First-principles data

Task: estimate the DFT (r2SCAN) result for FePS (space group P21/c).
Answer: average Bader volume of Fe 9.2 Å³, average Bader volume of P 14.4 Å³ and average Bader volume of S 15.3 Å³

Q: What does DFT (r2SCAN) give for Sr3Pt3Al2 (space group Pnma)?
A: The E_f is -0.96 eV/atom.

Q: What does r2SCAN+rVV10 shifted to the HSE06 gap give for Na2Cd3Br8 (space group #12)?
A: The long-wavelength limit of the optical refractive index n∞ is 1.89, the optical dielectric constant is 3.57, the RI at 589 nm is 1.94, the long-wavelength refractive-index anisotropy is 0.017, the 589 nm birefringence is 0.019 and the Abbe number (νd) is 26.

Task: estimate the DFT (r2SCAN) result for NaCuZn2Cl6 (space group #15).
Answer: r2SCAN Eg w/o SOC 2.26 eV